We ran r2SCAN-L on Pt substituting for Pd in La2Pd2In (space group P4/mbm) (1 in 12) and found that its density of states N(E) averaged over approximately E$_F$ ± 0.4 eV is 0.669 states/eV per atom.
When the neutral Ir self-interstitial in IrPtBaGe$_2$ (space group I$\bar{4}$m2) (25-atom supercell) is calculated with rev-vdW-DF2, the density of states N(E) averaged over approximately E$_F$ ± 0.4 eV is 0.370 states/eV per atom.
We ran PBEsol on a neutral O vacancy in Ba2HfFeO6 (space group Fm-3m) (30-atom cell) (remark: doubtful: the cells may be in different spin or electronic states, so their differences needn't come from the stated change) and found that its density of states N(E) averaged over approximately E$_F$ ± 0.4 eV is 0.337 states/eV per atom, its spin polarisation of the electronic states near the Fermi level is -39.88 %, its total magnetic moment per cell is 11.53 Bohr magnetons and its largest local magnetic moment (spin contribution) is 3.278 Bohr magnetons.
We ran r2SCAN on CuMg$_3$Sr (space group P2$_1$/m) and found that its density of states N(E) averaged over approximately E$_F$ ± 0.4 eV is 0.511 states/eV per atom.
We ran LDA on a Cu-for-Co substitution in Sn$_4$AuCo$_2$ (space group R$\bar{3}$m) (1 out of 8) and found that its density of states N(E) averaged over approximately E$_F$ ± 0.4 eV is 0.553 states/eV per atom.
When a Ti-for-Zr substitution (site 1 of 2) in Al$_2$ZnNiIr$_2$Zr$_3$ (space group Cm) (1 out of 9) is calculated with r2SCAN+SOC, the density of states N(E) averaged over approximately E$_F$ ± 0.4 eV is 0.540 states/eV per atom.
We ran r2SCAN on Pb substituting for Ga in Cr6GaGe (space group Pm-3) (1 in 4) and found that its density of states N(E) averaged over approximately E$_F$ ± 0.4 eV is 0.729 states/eV per atom.
When Ni$_8$Sc$_3$Mg (space group Cm) is calculated with PBEsol, the density of states N(E) averaged over approximately E$_F$ ± 0.4 eV is 0.844 states/eV per atom.
When Ge substituting for Si (site 1 of 4) in TiSi4TaC6 (space group P3m1) (1 in 16) is calculated with r2SCAN, the density of states N(E) averaged over approximately E$_F$ ± 0.4 eV is 0.167 states/eV per atom.
When Al$_4$Ta$_2$Zr (space group I4/mmm) is calculated with r2SCAN, the density of states N(E) averaged over approximately E$_F$ ± 0.4 eV is 0.380 states/eV per atom.
When a Sn-for-Al substitution in Al$_2$Au$_4$ScCa (space group R$\bar{3}$m) (1 out of 8) is calculated with vdW-DF-cx, the density of states N(E) averaged over approximately E$_F$ ± 0.4 eV is 0.399 states/eV per atom.
When the neutral Si self-interstitial in Pt$_2$ZrSi$_2$ (space group P4/nmm) (40-atom supercell) is calculated with HSE06, the density of states N(E) averaged over approximately E$_F$ ± 0.4 eV is 0.317 states/eV per atom.
When Mn$_7$As$_2$P$_2$ (space group Amm2) is calculated with PBEsol, the density of states N(E) averaged over approximately E$_F$ ± 0.4 eV is 0.888 states/eV per atom, the spin polarisation of the electronic states near the Fermi level is 0.75 %, the largest local magnetic moment (spin contribution) is 3.452 Bohr magnetons and the energy of mixing ΔE$_{mix}$ (reference states: Mn$_7$P$_4$ and Mn$_7$As$_4$, both in space group P$\bar{6}$m2) is 39.93 meV per atom.
When FeZr$_2$Sc (space group P4mm) is calculated with optB88-vdW, the density of states N(E) averaged over approximately E$_F$ ± 0.4 eV is 1.030 states/eV per atom.
When MoNb$_2$Ta$_2$Se$_{10}$ (space group R3m) is calculated with SOGGA, the density of states N(E) averaged over approximately E$_F$ ± 0.4 eV is 0.575 states/eV per atom.
When a neutral Sn vacancy (site 2 of 3) in Sr2PdNi3Sn4 (space group P-4m2) (30-atom cell) is calculated with HSE06, the density of states N(E) averaged over approximately E$_F$ ± 0.4 eV is 0.514 states/eV per atom.